Calculated properties

Compound, Symmetry, Method, Result
LiGaZrSn2Ta2O13, C2221, r2SCAN meta-GGA, depth of the hole polaron level 2.10 eV; hole self-trapping energy 0.90 eV
beta-SeO2, "Pmc2_1, #26", r²SCAN+rVV10, depth of the hole polaron level 1.38 eV; hole self-trapping energy 0.43 eV
scheelite-type BaMoO4, I41/a, r2SCAN meta-GGA, depth of the hole polaron level 2.11 eV; hole self-trapping energy 0.67 eV
Li3Zn2Be2Al3S10, I-42d, r2SCAN meta-GGA, depth of the hole polaron level 0.94 eV; hole self-trapping energy 0.15 eV
Sn2(AsO4)(PO4)(OH)2·2H2O, "P1, #1", r2SCAN meta-GGA, depth of the hole polaron level 2.49 eV; hole self-trapping energy 1.00 eV; depth of the self-trapped hole level on O 2.49 eV
Te4O9, "R-3, #148", r²SCAN+rVV10, depth of the hole polaron level 1.12 eV; hole self-trapping energy 0.37 eV
LuYO2(O2), "Cm, #8", r2SCAN meta-GGA, depth of the hole polaron level 1.87 eV; hole self-trapping energy 0.68 eV
ZnMoO4, P-1, r2SCAN meta-GGA, depth of the hole polaron level 0.93 eV; hole self-trapping energy 0.39 eV
MgAs2O6, "P-31m, #162", r2SCAN meta-GGA, depth of the hole polaron level 2.04 eV; hole self-trapping energy 0.81 eV; depth of the self-trapped hole level on O 2.04 eV
LiTa3O8, "C2/c, #15", r2SCAN meta-GGA, depth of the hole polaron level 2.17 eV; hole self-trapping energy 0.77 eV
NaCaSbO4, "P2_1/c, #14", r2SCAN meta-GGA, depth of the hole polaron level 2.41 eV; hole self-trapping energy 1.06 eV
Na3Li8CuAl12O24, "P1, #1", r2SCAN meta-GGA, depth of the hole polaron level 1.74 eV; hole self-trapping energy 0.81 eV